First-principles data

1. Cu4Au3Zn2 in P-1: r2SCAN shear modulus 31.3 GPa, Young's modulus 87.8 GPa, Poisson ratio 0.40, density 12.8 g/cm³, hydrostatic bulk modulus 147 GPa, universal anisotropy index 2.5
2. Ba3InAlGe2 in Imm2: r2SCAN shear modulus 22.0 GPa, Young's modulus 54.7 GPa, Poisson ratio 0.24, density 4.97 g/cm³, hydrostatic bulk modulus 35.2 GPa, universal anisotropy index 0.52
3. MoPd9Au2 in P4/mmm: r2SCAN shear modulus 55.8 GPa, Young's modulus 152 GPa, Poisson ratio 0.36, density 13.1 g/cm³, hydrostatic bulk modulus 185 GPa, universal anisotropy index 1.2
4. BaZnIn in C2/m: r2SCAN shear modulus 12.8 GPa, Young's modulus 32.4 GPa, Poisson ratio 0.27, density 5.95 g/cm³, hydrostatic bulk modulus 19.0 GPa, universal anisotropy index 4.0